DFT results

crystal  space group  system  method  remark  result
TiGeO4  I4_1/a, #88  -  MACE-MPA-0 (machine-learned potential)  -  elastic constant C44 13.03 GPa; Poisson's ratio (Hill average) 0.385
In2Ga2S3Se3  C2  (100) surface, 4.8 Å film  mBEEF  -  ionization energy 6.3 eV
CsHgBiF6 (cesium mercury bismuth fluoride)  P312, #149  -  PET-MAD-S 1.6 (machine-learned potential)  -  elastic constant C44 8.75 GPa; Poisson's ratio (Hill average) 0.395; longitudinal speed of sound in a polycrystal 2.350 km/s; transverse speed of sound in a polycrystal 0.979 km/s; elastic Debye temperature 115.3 K
CsPd2F5 (cesium palladium fluoride)  C2/m, #12  neutral F_{i} center, calculated in a cell of 32 atoms  r2SCAN  -  largest shift of a host atom 0.541 Å
cotunnite HfO2  Pnma, #62  Ti_{Hf} center, substituted fraction x = 1/16  HSE06  -  substitution energy 1.9 eV
Sr3P2  P-3m1  -  HISS+SOC  -  computed band gap 1.4 eV
TaW2MoP4 (tantalum tungsten molybdenum phosphide)  P3m1, #156  Zr_{W} center (site 1 of 2), substituted fraction x = 1/8  HSE06  -  density of states within about 0.4 eV of the Fermi level 0.315 states/eV per atom
EuTiO3Cl  -  slab model of the (100) surface, around 9 Å in thickness  PBEsol  -  magnetic moment 1.0 μB per atom
Sn3Ge7  Imm2  neutral Sn vacancy (site 3 of 3), 30-atom cell  HSE06  -  density of states within about 0.4 eV of the Fermi level 0.219 states/eV per atom
BaSb2AlGaO7  R3  -  SevenNet-0 (machine-learned potential)  -  bulk modulus 53 GPa
ilmenite NiTiO3  R-3  (11-20) surface, 5.0 Å film  LDA+U  not the ground state  magnetic moment 0.4 μB per atom
ordered Hf1.5Zr0.5O  Imma, #74  -  MACE-MPA-0 (machine-learned potential)  doubtful: the cell and its end members may not have kept one structure  energy of mixing from Zr2O and Hf2O in the P42/mnm structure -1.271 meV/atom